orthorhombic B4O3N2 (Imm2) by r²SCAN -> enthalpy of formation -1.92 eV per atom
rhombohedral Pd2PbSn3 (R3m) by PBEsol -> enthalpy of formation -0.35 eV per atom